First-principles data

Crystal, Symmetry, Case, Theory, Remark, Result
CdHg₄ZnS₆, "Cm, no. 8", -, r2SCAN meta-GGA, -, theoretical electronic band gap 0.42 eV
Hf₃S₄Se₂, "P-3m1, no. 164", "+2% (0001) biaxial strain, out-of-plane dimension fixed", PBE+D3(BJ), -, strain energy 8.507 meV/atom; mean biaxial stress (tension positive) 3.025 GPa
Ni₃Fe₂S₂, "R-3m, no. 166", -, DFT (PBEsol), -, net spin moment 1.05 Bohr magnetons per atom
Sc₃B₅N₈, "P3m1, no. 156", with the lattice vectors of Al₃B₅N₈, PBE+D3(BJ), -, DOS near E_F (about ±0.4 eV) 0.261 states/eV per atom
TiSnS₄, "Imma, no. 74", -0.75% biaxial strain parallel to (100), DFT (PBE), -, volume 22.2 Å³ per atom
RuCo₄Si₁₀, "R-3m, no. 166", uniaxial [0001] strain of -1.5%, DFT (PBE), -, "DOS near E_F (about ±0.4 eV) 0.383 states/eV per atom; strain energy 1.766 meV/atom; σ (uniaxial, tension positive) -2.570 GPa"
TiHfCN, "R3m, no. 160", -, r2SCAN meta-GGA, -, DOS near E_F (about ±0.2 eV) 0.282 states/eV per atom; mean Fermi velocity ⟨v_F⟩ 6.951 10⁵ m/s
Ga₄Se₃S, "R3m, no. 160", -0.8% biaxial strain parallel to (0001), PBE+D3(BJ), -, volume 23.4 Å³ per atom
Ga4Te2SeS, P3m1, +1.2% biaxial strain in the (0001) plane, PET-MAD-S 1.6+D3(BJ) (machine-learned potential), -, frequency of the lowest Γ-point optical mode (negative values denote imaginary frequencies) 21.02 cm^-1
zirconium diselenide, "Fm-3m, no. 225", -, DFT-LDA, doubtful: it includes the strain energy of another functional's geometry, relative energy vs. the P42/nmc polymorph 63.87 meV/atom
HfZrO4, Pc, "+2.25% uniaxial strain along [001], other dimensions held", DFT (PBEsol), -, "strain energy 4.564 meV/atom; σ (uniaxial, tension positive) 6.359 GPa"
tellurium, "Pm-3m, no. 221", strained +3.38% in shear between [100] and [001], PW91+SOC, -, DOS near E_F (about ±0.2 eV) 0.599 states/eV per atom; mean Fermi velocity ⟨v_F⟩ 13.87 10⁵ m/s; strain energy 0.089 meV/atom; shearing stress (τ) 0.104 GPa